* the reaction CH2CHCH2* → CH2CHCH* + H* on Rh(100): harmonic transition-state theory on rev-vdW-DF2 (remark: this method missed its lab check on barriers) decadic logarithm of the forward rate coefficient in s⁻¹ at 200 °C 10.2, decadic logarithm of the forward rate coefficient in s⁻¹ at 300 °C 10.6, decadic logarithm of the forward rate coefficient in s⁻¹ at 400 °C 10.9, log10 k$_b$ (s⁻¹ per site, unit coverages) at 300 °C 8.6
* one Zr atom on free-standing monolayer 1T-ZrS2 with one S vacancy in the upper face: RPBE on r2SCAN+rVV10 geometries (remark: the same calculation in r2SCAN+rVV10 missed its lab check) binding energy at the most stable site, relative to the free atom (positive = bound) 5.72 eV, saddle-point energy for passing through, measured from the free-atom limit -3.67 eV, energy at the most stable site relative to an adatom on the pristine sheet -0.46 eV, saddle-point energy for permeation through the sheet, relative to an adatom on the pristine sheet 1.59 eV
* MoN in Pnma, Mg interstitial defect: r2SCAN (remark: not checked against measurements; the perfect host can distort, which makes this less sure) solution energy of Mg relative to bulk Mg 7.21 eV
* reaction ZrCpCl3* → ZrCpCl2* + Cl* on Si-terminated ZrSi2(021) (axes c < a < b): RPBE//rev-vdW-DF2 (remark: this method puts whole depositions too far uphill) reaction energy relative to isolated adsorbed species, without coadsorbate interactions -0.81 eV
* gas-phase dissociation CoCp(CO)(SMe2) → CoCp(CO) + Me2S: ωB97M-V//ωB97X-D3(BJ) (remark: not checked against measurements; a ground state's spin is unsure) bond dissociation energy (BDE) at 0 K 0.59 eV
* amorphous In-Ga-O with In:Ga = 1:1, Ga atom (bonded to 4 O at 1.86 to 1.89 Å) (the lower in coupling of 2 such), defect-free, quenched sample 5: LAK on r2SCAN geometries (remark: such values missed their lab check; a learned potential made the glass; the sign means little, as η is near 1) gallium-71 quadrupolar coupling C_Q -12.6 MHz
* Ge(100)-(2×1):H (one H on each dimer atom) after adsorbing 0.8 HF per nm², removal of one surface atom as GeH2(g), 1.28 nm² cell: r2SCAN+rVV10 (remark: not checked against measurements; a rebuilt layer, which a real surface needn't reach; an upper bound) energy cost of removal at the easiest site found, with any ligands abstracted from the surface 3.98 eV
* aqueous cleavage of the Si-O bond of Si-OH at a corner of the cube Si8O12, whose other corners bear H (a cluster model of SiO2) by H3PO4, 3 further explicit waters, etchant at 1 mol/L, associative path: LC-ωPBE-D3(BJ)/SMD//B3LYP-D4 (remark: this method missed its lab check; a structure keeps a stray imaginary mode; the vibrations don't confirm a saddle) ΔG‡ at 25 °C (maximum rise in G from the reactants or any prior minimum) 72.6 kJ/mol, log₁₀(k$_{TST}$/s⁻¹) per bond (25 °C, [etchant] = 1 M) 0.1